Computed values

otherwise H-covered Ge(001)-2×1, with its top layer of Si, band of the bend of SiH bonded to Cl and two Ge (the higher in wavenumber of 2 such; one mode per cell) at the reacting site before the step Cl* + H* → HCl(g) (with both atoms from the first of two neighbouring top atoms that aren't dimerised (SiH-Cl and SiH-H); each site atom also has an outer H), 2.6 nm² cell; rev-vdW-DF2; harmonic wavenumber 725 cm-1
splitting of adsorbed CN into C and N adatoms on Ni/Si-terminated NiSi(111); harmonic transition-state theory on optB88-vdW//rev-vdW-DF2 (remark: the same calculation in rev-vdW-DF2 missed its lab check on barriers); log10 of the forward rate constant in s⁻¹ (200 °C) -2.9; log10 of the forward rate constant in s⁻¹ (300 °C) -0.5; log10 of the forward rate constant in s⁻¹ (400 °C) 1.3